Simulation summary

[rVV10] C8H20Cu2I2N4S4 [P-1, triclinic], external pressure of 1 GPa (remark: doubtful): harmonic average of the effective mass of holes over crystal directions = 3.644 m_0
[AM05] MnGaAl [P42/mmc]: ΔE_f = -0.18 eV per atom
[r2SCAN meta-GGA] NiW4 [I4/m, tetragonal], biaxial ε_∥ = -1%, (001) plane: average volume per atom = 14.9 Å³/atom
[DFT (PBEsol)] CIn4SSe [Imma, orthorhombic]: density of states within about 0.4 eV of the Fermi energy = 0.296 states/eV per atom
[r2SCAN meta-GGA] ordered Ba0.5Sr0.5NbO3 [Imm2, orthorhombic], in the unit cell of BaSrTi2O6: mean nearest-neighbor separation = 2.144 Å, average Nb-site bond length (6 nearest neighbors) = 1.983 Å
[DFT (PBEsol)] BiSc5Se4 [Immm, orthorhombic], biaxial ε_∥ = +0.5%, (001) plane: average volume per atom = 21.1 Å³/atom
[DFT-LDA] NbAl3 [Pmm2] (remark: doubtful: it includes the strain energy of another functional's geometry): total-energy difference E − E_Pm-3m = 32.11 meV atom⁻¹
[PET-OMAD-S (machine-learned potential)] Cu4MgTa [F-43m, cubic] (remark: without LO-TO splitting): highest optical phonon frequency at Γ = 347 1/cm